Simulation summary

bare W(110) vs. methylated a-SiO₂ as a SiOCH model (2.8 nm⁻² Si-CH₃, 1.4 nm⁻² OH), initial uptake of bis(ethylcyclopentadienyl)ruthenium after the inhibitor 3-hexyne (100 Pa; a full layer wherever it stays), p_precursor = 10 Pa | transition-state theory on optB88-vdW//r2SCAN+rVV10 (no better than guessing on published processes) (remark: r2SCAN+rVV10 missed its lab check on sticking probabilities; first steps on ideal surfaces, not a film's selectivity; one patch of a glass that a learned potential made; the slab may have a lower form; this approach missed its lab check on selectivity; uptake on SiOCH may be too high; uptake on W(110) is rough) | log10 of the ratio of the uptake rate on W(110) to that on SiOCH at 250 °C -0.7 | log10 of the ratio of the uptake rate on W(110) to that on SiOCH at 350 °C -1.5
gaseous HfF4, 10 Pa mixed with 100 Pa of N₂ | CCSD(T)//PBE0-D3(BJ) (remark: not checked against measurements) | common logarithm of the equilibrium monomer content at 100 °C, as a fraction of formula units -1.7 | common logarithm of the equilibrium monomer content at 200 °C, as a fraction of formula units -0.2 | common logarithm of the equilibrium monomer content at 300 °C, as a fraction of formula units 0.0 | common logarithm of the equilibrium monomer content at 400 °C, as a fraction of formula units 0.0
antipolar o-ZrO₂ (Pbca) with 9.38% Mn cation substitution compensated by 4.69% vacancies on the O sublattice, stress-free, Zr₂₉Mn₃O₆₁ SQS supercell, one configuration | r²SCAN (remark: not checked against measurements) | shortest axis of the pseudocubic unit cell 5.073 Å | pseudocubic lattice parameter bpc, with apc ≤ bpc ≤ cpc 5.141 Å | largest pseudocubic lattice parameter 5.208 Å
amorphous indium gallium zinc oxide with an atomic ratio of In:Ga:Zn = 4:1:1, O atom (bonded to 2 In and 2 Ga; 2.93 Å from the defect) at an O vacancy holding one H (charge -1; as H on metal; the missing O was bonded to 3 In and 1 Zn; nearest metals Ga at 1.7 Å, In at 1.7 Å, In at 2.5 Å, In at 2.9 Å and Zn at 3.2 Å) | HSE06 on r2SCAN geometries (remark: such values missed their lab check; a learned potential made the glass; metals trap two of the electrons, and in HSE06 such forms are almost never as stable as charge +1) | ¹⁷O NMR quadrupolar coupling parameter C_Q 3.38 MHz
the aqueous cleavage of the Si-O bond of Si(NH2)(OH)2-OSiH3 (a cluster model of silicon oxynitride) by HF, 3 further explicit waters, etchant at 1 mol/L, associative path | DLPNO-CCSD(T)/CBS//B3LYP-D4 plus ωB97M-V/SMD solvation (remark: this method missed its lab check) | G_rel of the reactant complex (RC) at 25 °C, with the infinitely separated reactants set to zero 10.6 kJ mol⁻¹ | first transition-state free energy referenced to the reactants at infinite separation (silicon–fluorine bond formation, 25 °C) 16.6 kJ mol⁻¹ | Gibbs free energy of the first intermediate (adduct) relative to the separated reactants at 25 °C -45.9 kJ mol⁻¹ | ΔG of TS2 vs. separated reactants (Si–O formation, 25 °C) 3.3 kJ mol⁻¹ | ΔG of the second intermediate vs. separated reactants (adduct, 25 °C) 2.2 kJ mol⁻¹ | free energy of the third transition state (3 hydrogen transfers) relative to the isolated reactants at 25 °C 43.6 kJ mol⁻¹
an isolated pair of neutral Ca and Ag atoms, lowest electronic state found, relative to the separate atoms | scalar-relativistic MP2 (remark: not checked against measurements) | pair interaction energy at an interatomic distance of 2.2 Å -0.116 eV | pair interaction energy at an interatomic distance of 2.4 Å -0.851 eV
an interstitial H2 molecule in amorphous In-Ga-Zn oxide (In:Ga:Zn = 2:1:1), mean over sites beside voids | DD-PBE0 + transition-state theory with r2SCAN prefactors (remark: a learned potential made the glass; not checked against measurements) | lg of the lowest-barrier H₂ → metal–H + hydroxyl rate in s⁻¹, 0 charge state, 100 °C 5.7 | lg of the lowest-barrier H₂ → metal–H + hydroxyl rate in s⁻¹, 0 charge state, 250 °C 7.5 | lg of the lowest-barrier H₂ → metal–H + hydroxyl rate in s⁻¹, 0 charge state, 400 °C 8.5
CH₃C(C)CCH₃ adsorbed at the Ru/Si-terminated (110) face of CsCl-type RuSi | rev-vdW-DF2 | shortest C–Si bond length between adsorbate and surface 1.84 Å | shortest C–Ru bond length between adsorbate and surface 2.04 Å | max. C-C bond length (adsorbate) 1.51 Å
bulk NiO in Fm-3m, etch reaction NiO(s) + 2 H(Me2amd)(g) → Ni(Me2amd)2(g) + H2O(g) (Me2amd = N,N'-dimethylacetamidinate) | RPBE//r2SCAN+rVV10 (remark: only r2SCAN+rVV10 has a lab check's verdict) | overall reaction energy, normalized per atom removed 0.14 eV
*MoCl₅ + *Al → *MoCl₄ + *AlCl on Mo(111) | RPBE//rev-vdW-DF2 (remark: this method puts whole depositions too far uphill) | ΔEr (each adsorbed species calculated separately) -0.47 eV
(201)[010] symmetric tilt grain boundary in θ-CuAl2 | r2SCAN + Landauer transport (remark: this method missed its lab check on pure metals' clean boundaries; may include another fault beside the boundary) | RA 0.885 fΩ m² | mean electron reflectance 45.7 % | area-normalized Landauer conductance 0.5157 ×10¹⁵ S/m²
aqueous-phase oxidation by the HO₂⁻ anion of the Ge–H bond in SiGe modeled as a GeH(SiH₃)(OH)–H cluster, 3 additional explicit water molecules, 1 M etchant, stepwise oxidation | DLPNO-CCSD(T)/CBS//B3LYP-D4 plus ωB97M-V/SMD solvation (remark: this method missed its lab check; no saddle was found, so a constrained structure stands in for it) | first transition-state free energy referenced to the reactants at infinite separation (germanium–oxygen bond formation, 25 °C) 25.1 kJ mol⁻¹